First-principles data

Sr-Cu-Sn compound Sr3Cu8Sn4 in #186 / r2SCAN / formation energy E_f of the most favorable swap defect between two different elements 0.89 eV
Lu-Fe-Al compound LuFeAl in #38 / r2SCAN / formation energy E_f of the most favorable swap defect between two different elements -0.01 eV
pyroxmangite (MnSiO3) / r²SCAN+U / formation energy E_f of the most favorable swap defect between two different elements 1.18 eV
Co-Ni compound Co13Ni2 in #2 / r2SCAN / formation energy E_f of the most favorable swap defect between two different elements -0.05 eV
TlSbTe2 in #166 / r2SCAN / formation energy E_f of the most favorable swap defect between two different elements 0.89 eV
U-Au-Ga compound UAuGa5 in #123 / r2SCAN / formation energy E_f of the most favorable swap defect between two different elements 0.81 eV
Er3Cu3Sb4 (erbium copper antimonide) in #220 / r2SCAN (remark: another defect is cheaper) / formation energy E_f of the most favorable swap defect between two different elements 4.91 eV
Ca3GaN3 (calcium gallium nitride) in #176, elements: metals / r2SCAN / formation energy E_f of the most favorable swap defect between two different elements 3.73 eV
LiGdS2 in R-3m, elements: metals / r2SCAN / formation energy E_f of the most favorable swap defect between two different elements 0.62 eV
BaCaPb in Pnma / r2SCAN / formation energy E_f of the most favorable swap defect between two different elements 0.64 eV
Ba2HoSbO6 in #225 / r2SCAN / formation energy E_f of the most favorable swap defect between two different elements 3.08 eV
Ca5Cu2N4 (calcium copper nitride) in #130 / r2SCAN / formation energy E_f of the most favorable swap defect between two different elements 2.34 eV
Fe-Pd compound Fe3Pd4 in #12 / r2SCAN / formation energy E_f of the most favorable swap defect between two different elements 0.01 eV
LiAlO2 in P41212 / r2SCAN / formation energy E_f of the most favorable swap defect between two different elements 1.94 eV
CaMgSb2 (calcium magnesium antimonide) in #62 / r²SCAN+rVV10 (remark: another defect is cheaper) / formation energy E_f of the most favorable swap defect between two different elements 2.11 eV
Heusler Rh2MnSn in #225 / r2SCAN / formation energy E_f of the most favorable swap defect between two different elements 1.26 eV
Ag4Cd3Sn2Se9 in P1 / r²SCAN+rVV10 / formation energy E_f of the most favorable swap defect between two different elements -0.21 eV
hübnerite (MnWO4) / r²SCAN+U / formation energy E_f of the most favorable swap defect between two different elements 3.27 eV
Ru2Sn in Pnma / r2SCAN / formation energy E_f of the most favorable swap defect between two different elements -0.03 eV
Co3B in Pnma / r2SCAN (remark: another defect is cheaper) / formation energy E_f of the most favorable swap defect between two different elements 2.30 eV
Heusler Co2HfAl / r2SCAN / formation energy E_f of the most favorable swap defect between two different elements 1.83 eV
Ag2GaBS4 in #82 / r2SCAN / formation energy E_f of the most favorable swap defect between two different elements 0.52 eV
Sc-Co-Ru compound Sc4Co3Ru in #123 / r2SCAN / formation energy E_f of the most favorable swap defect between two different elements 0.22 eV
Rb-Na-Pb compound Rb3NaPb4 in #63 / r²SCAN+rVV10 / formation energy E_f of the most favorable swap defect between two different elements 1.01 eV